Q: What does r²SCAN+U give for trigonal Mg2VO3 (space group P-3m1)?
A: The gain of a non-collinear order over the lowest collinear one is 9.8 meV per magnetic atom, the gain of a non-collinear order with the crystal held is 27.6 meV per magnetic atom, the gain of a non-coplanar order over the lowest flat or collinear one is 0.0 meV per magnetic atom, the gain of the lowest order found, collinear or not, over the try's own is 9.8 meV per magnetic atom, the angle between the nearest spins that lie on no one line is 120 ° and the net moment per magnetic atom with spins free to turn is 0.00 μB.

Task: estimate the r2SCAN result for yttrium ruthenate pyrochlore.
Answer: gain of a non-collinear order over the lowest collinear one 0.6 meV per magnetic atom, gain of a non-collinear order with the crystal held 4.0 meV per magnetic atom, gain of a non-coplanar order over the lowest flat or collinear one 0.6 meV per magnetic atom, gain of the lowest order found, collinear or not, over the try's own 1.1 meV per magnetic atom, angle between the nearest spins that lie on no one line 109 ° and net moment per magnetic atom with spins free to turn 0.00 μB

Task: estimate the r2SCAN result for orthorhombic Mn3Zn5 (space group Cmmm).
Answer: gain of a non-collinear order over the lowest collinear one 0.0 meV per magnetic atom, gain of a non-collinear order with the crystal held 0.0 meV per magnetic atom, gain of a non-coplanar order over the lowest flat or collinear one 0.0 meV per magnetic atom, gain of the lowest order found, collinear or not, over the try's own 0.0 meV per magnetic atom, net moment per magnetic atom with spins free to turn 1.23 μB and magnetisation with spins free to turn 0.38 T

Task: estimate the r2SCAN result for rhombohedral LuZnFeO4 (space group R3m).
Answer: gain of a non-collinear order over the lowest collinear one 8.7 meV per magnetic atom, gain of a non-collinear order with the crystal held 18.4 meV per magnetic atom, gain of a non-coplanar order over the lowest flat or collinear one 0.0 meV per magnetic atom, gain of the lowest order found, collinear or not, over the try's own 8.7 meV per magnetic atom, angle between the nearest spins that lie on no one line 120 ° and net moment per magnetic atom with spins free to turn 0.00 μB

Q: What does r2SCAN give for hexagonal Zr2Fe3Al (space group P63/mmc)?
A: The gain of a non-collinear order over the lowest collinear one is 0.0 meV per magnetic atom, the gain of a non-collinear order with the crystal held is 0.0 meV per magnetic atom, the gain of a non-coplanar order over the lowest flat or collinear one is 0.0 meV per magnetic atom, the gain of the lowest order found, collinear or not, over the try's own is 0.0 meV per magnetic atom, the net moment per magnetic atom with spins free to turn is 0.00 μB and the magnetisation with spins free to turn is 0.00 T.

Task: estimate the r²SCAN+U result for monoclinic Ba2CoO4 (space group P21/c).
Answer: gain of a non-collinear order over the lowest collinear one 0.0 meV per magnetic atom, gain of a non-collinear order with the crystal held 0.0 meV per magnetic atom, gain of a non-coplanar order over the lowest flat or collinear one 0.0 meV per magnetic atom, gain of the lowest order found, collinear or not, over the try's own 0.0 meV per magnetic atom, net moment per magnetic atom with spins free to turn 0.00 μB and magnetisation with spins free to turn 0.00 T

Q: What does r2SCAN give for spinel MnSc2Se4?
A: The gain of a non-collinear order over the lowest collinear one is 0.0 meV per magnetic atom, the gain of a non-collinear order with the crystal held is 0.0 meV per magnetic atom, the gain of a non-coplanar order over the lowest flat or collinear one is 0.0 meV per magnetic atom, the gain of the lowest order found, collinear or not, over the try's own is 0.0 meV per magnetic atom, the net moment per magnetic atom with spins free to turn is 0.00 μB and the magnetisation with spins free to turn is 0.00 T.

Task: estimate the r2SCAN result for tetragonal MnNi2 (space group I41/amd).
Answer: gain of a non-collinear order over the lowest collinear one 4.8 meV per magnetic atom, gain of a non-collinear order with the crystal held 3.3 meV per magnetic atom, gain of a non-coplanar order over the lowest flat or collinear one 0.0 meV per magnetic atom, gain of the lowest order found, collinear or not, over the try's own 4.8 meV per magnetic atom, angle between the nearest spins that lie on no one line 119 ° and net moment per magnetic atom with spins free to turn 0.88 μB

Q: What does r2SCAN give for orthorhombic Mn2FeGe3 (space group Cmmm)?
A: The gain of a non-collinear order over the lowest collinear one is 0.0 meV per magnetic atom, the gain of a non-collinear order with the crystal held is 0.0 meV per magnetic atom, the gain of a non-coplanar order over the lowest flat or collinear one is 0.0 meV per magnetic atom, the gain of the lowest order found, collinear or not, over the try's own is 0.0 meV per magnetic atom, the net moment per magnetic atom with spins free to turn is 2.07 μB and the magnetisation with spins free to turn is 0.81 T.